Simulation summary

YZr$_5$N$_6$ [C2/m, No. 12], neutral N vacancy (V$_{\mathrm{N}}$) by DFT-r2SCAN => change in net magnetic moment per vacancy 0.00 μB
V$_{12}$O$_{29}$ [C2/m, No. 12], neutral O vacancy (Vac$_{\mathrm{O}}$) by DFT-r2SCAN => change in net magnetic moment per vacancy 2.1 μB
Cu$_6$NbO$_8$ [I422, No. 97], neutral O vacancy (V$_{\mathrm{O}}$) by DFT-r2SCAN => change in net magnetic moment per vacancy 0.42 μB
CsHf$_4$S$_8$ [R-3m, No. 166], neutral S vacancy (V$_{\mathrm{S}}$) by r²SCAN+rVV10 => change in net magnetic moment per vacancy 0.00 μB
kyawthuite (bismuth antimonate) [C2/c, No. 15], neutral Bi vacancy (V$_{\mathrm{Bi}}$) by DFT-r2SCAN => change in net magnetic moment per vacancy 1 μB
Ti$_4$SnN$_3$ [P6$_3$/mmc, No. 194], neutral N vacancy (V$_{\mathrm{N}}$) by DFT-r2SCAN => change in net magnetic moment per vacancy 0.00 μB
CuZnGaSe3 [Cm], neutral Se vacancy by DFT-HSE06 => change in net magnetic moment per vacancy 0.00 μB
Cu2ZnGeTe2S2 [C2], neutral S vacancy by DFT-r2SCAN => change in net magnetic moment per vacancy 0.00 μB
Y$_2$SiTe [R-3m, No. 166], neutral Te vacancy (V$_{\mathrm{Te}}$) by DFT-r2SCAN => change in net magnetic moment per vacancy 0.00 μB
Ca$_3$VN$_3$ [Cmcm, No. 63], neutral N vacancy (Vac$_{\mathrm{N}}$) by DFT-r2SCAN => change in net magnetic moment per vacancy 1 μB
CsCuO [Cmcm, No. 63], neutral O vacancy (V$_{\mathrm{O}}$) by DFT-r2SCAN => change in net magnetic moment per vacancy 0.00 μB
rhombohedral perovskite potassium niobium oxide, neutral O vacancy (V$_{\mathrm{O}}$) by DFT-r2SCAN => change in net magnetic moment per vacancy 0.96 μB
wurtzite-derived Zn$_2$PN$_3$, neutral Zn vacancy (V$_{\mathrm{Zn}}$) by r²SCAN+rVV10 => change in net magnetic moment per vacancy 1.99 μB
Pt2MnAl [I4/mmm], neutral Mn vacancy by DFT-r2SCAN => change in net magnetic moment per vacancy 4.69 μB
BiAlSe$_3$ [Ama2, No. 40], neutral Se vacancy (V$_{\mathrm{Se}}$) by r²SCAN+rVV10 => change in net magnetic moment per vacancy 0.00 μB
NaBiO$_2$ [C2/c, No. 15], neutral O vacancy (V$_{\mathrm{O}}$) by DFT-r2SCAN => change in net magnetic moment per vacancy 0.00 μB